DFT results

Compound	System	Theory	Hirshfeld partial charge on tungsten [e]	Lowest Hirshfeld (stockholder) charge at any one chlorine centre [e]	Highest Hirshfeld charge on any Cl atom [e]	Hirshfeld spin density on W	Minimum Hirshfeld atomic spin population ρ_s(Cl)	Highest chlorine atomic spin population (Hirshfeld)
gaseous WEtCl5⁺	doublet, rearranged, cation of: pentachloro(ethyl)tungsten	ωB97X-D3(BJ)	0.55	0.01	0.11	0.73	0.01	0.10